First-principles data

compound  space group  case  functional  remark  EA [eV]  expt.
monoclinic yttrium niobate  P2₁, #4  (1 0 0) surface plane, t_film = 15.6 Å  PBE0@PBE  -  2.9  -
cubic SnOS  P2₁3, #198  (0 0 1) surface plane, t_film = 11.5 Å  LDA  -  5.5  -
tetragonal Li₂ClBr  P4/mmm, #123  (1 1 0) surface plane, t_film = 21.4 Å  PBE  -  1.5  -
rhombohedral Sr₂OS  R3̄m, #166  (112̄0) surface plane, t_film = 7.9 Å  PBE  -  2.0  -
rhombohedral WSSe  R3m, #160  freestanding sheet, 4 ML  WC  doubtful  3.4  -
cubic mercury telluride  F4̄3m, #216  (1 1 0) surface plane, t_film = 9.2 Å  PBE  -  3.8  HgTe (F-43m): electron affinity = 5.5 eV
trigonal MgZnO₂  P3m1, #156  (112̄0) surface plane, t_film = 8.2 Å  HSE06@PBE  -  3.3  -
α-alumina  -  (0001) surface plane, t_film = 4.3 Å  WC  -  2.2  Al2O3 (phase not stated): electron affinity = 1.92 eV
GeSi2N4  P21/m  (010) surface, 6.0 Å film  revTPSS  -  4.4  -
orthorhombic Al₃As₂Sb  Imm2, #44  (1 0 0) surface plane, t_film = 8.3 Å  LDA  doubtful: the k-points may have missed a band edge, or a crossing of bands  4.4  -
tetragonal Li₂PdH₄  I4/mmm, #139  (1 0 1) surface plane, t_film = 3.7 Å  PBE  -  3.1  -
W₂MoS₄Se₂  -  Fe substituting for W (Fe_W) (next to 6 S) in a sheet, x_Fe = 16.7%  AM05  -  4.7  -
orthorhombic Hg₂SeTe  Pmc2₁, #26  (1 1 0) surface plane, t_film = 7.8 Å  r2SCAN+rVV10  -  4.4  -
rhombohedral TaSiC₂  R3m, #160  (112̄0) surface plane, t_film = 6.4 Å  PBE  -  4.0  -
wurtzite CdS  P63mc  (11-20) surface, 8.3 Å film  PBE+D3  -  4.1  CdS (P63mc): electron affinity = 4.5 eV (approximate value)
monoclinic arsenic triselenide  C2/m, #12  freestanding sheet, 2 ML  LDA  -  4.7  -